Ni14Pt2CoMnPd6 (space group Fmm2) / PET-OMat-S (machine-learned potential) / shear modulus (Hill average) 79.20 GPa / Young's modulus (Hill average) 204.0 GPa / highest zone-centre vibration of the computed cell 271.6 cm⁻¹ / energy of mixing from Pd3CoPtNi7 and Pd3MnPtNi7 in the Pmm2 structure 0.306 meV/atom / Poisson's ratio (Hill average) 0.288 / longitudinal speed of sound in a polycrystal 4.949 km/s
In3PtPd2Ti3 (space group P-62m) / MACE-MPA-0 (machine-learned potential) / shear modulus (Hill average) 35.42 GPa / Young's modulus (Hill average) 96.48 GPa / elastic constant C11 200.1 GPa / elastic constant C12 116.5 GPa / elastic constant C13 97.12 GPa / elastic constant C33 109.3 GPa
Rb3CoH6 (space group Fm-3m) / GGA-PBEsol / shear modulus (Hill average) 15.72 GPa / Young's modulus (Hill average) 39.16 GPa / elastic constant C11 51.71 GPa / elastic constant C12 12.57 GPa / elastic constant C44 13.57 GPa
Ni2FeCa4C5 (space group C2/m) / PET-OMat-S (machine-learned potential) (remark: not the ground state) / shear modulus (Hill average) 32.44 GPa / Young's modulus (Hill average) 85.08 GPa / Poisson's ratio (Hill average) 0.311 / longitudinal speed of sound in a polycrystal 5.883 km/s / transverse speed of sound in a polycrystal 3.079 km/s / elastic Debye temperature 407.7 K
Hf2B3 (space group Cmcm) / PET-MAD-S 1.6 (machine-learned potential) / shear modulus (Hill average) 186.4 GPa / Young's modulus (Hill average) 417.7 GPa / Poisson's ratio (Hill average) 0.120 / longitudinal speed of sound in a polycrystal 6.061 km/s / transverse speed of sound in a polycrystal 3.981 km/s / elastic Debye temperature 583.8 K
ScNa2SbSe4 (space group P2/m) / SG4 / shear modulus (Hill average) 26.17 GPa / Young's modulus (Hill average) 65.17 GPa / Poisson's ratio (Hill average) 0.245 / longitudinal speed of sound in a polycrystal 4.105 km/s / transverse speed of sound in a polycrystal 2.386 km/s / elastic Debye temperature 273.8 K
IrLaAs2 (space group R-3m) / GGA-PBEsol / shear modulus (Hill average) 65.12 GPa / Young's modulus (Hill average) 166.8 GPa / elastic constant C11 253.4 GPa / elastic constant C12 87.93 GPa / elastic constant C13 85.73 GPa / elastic constant C33 150.2 GPa
ScLiK2Cl6 (space group I4/m) / GGA-PBEsol / shear modulus (Hill average) 11.88 GPa / Young's modulus (Hill average) 30.86 GPa / elastic constant C11 41.14 GPa / elastic constant C12 13.74 GPa / elastic constant C13 20.03 GPa
Cd2HgSeTe2 (space group P3m1) / Stillinger-Weber (force field) / shear modulus (Hill average) 20.05 GPa / Young's modulus (Hill average) 52.45 GPa / elastic constant C11 74.80 GPa / elastic constant C12 32.55 GPa / elastic constant C13 29.57 GPa / elastic constant C33 77.36 GPa
SnHgAg2S3Te (space group Cm) / GGA-PBEsol / shear modulus (Hill average) 14.21 GPa / Young's modulus (Hill average) 38.98 GPa / Poisson's ratio (Hill average) 0.371 / longitudinal speed of sound in a polycrystal 3.375 km/s / transverse speed of sound in a polycrystal 1.526 km/s / elastic Debye temperature 173.3 K
ordered InAs0.2Sb0.8 (space group Cm) / GGA-PBEsol / shear modulus (Hill average) 21.39 GPa / Young's modulus (Hill average) 55.36 GPa / Poisson's ratio (Hill average) 0.294 / Vickers hardness (empirical estimate) 3.230 GPa / longitudinal speed of sound in a polycrystal 3.596 km/s / transverse speed of sound in a polycrystal 1.942 km/s
CuCo (space group R-3m) / SevenNet-0 (machine-learned potential) / shear modulus (Hill average) 33.58 GPa / Young's modulus (Hill average) 94.61 GPa / elastic constant C11 268.4 GPa / elastic constant C12 158.5 GPa / elastic constant C13 117.5 GPa / elastic constant C33 240.1 GPa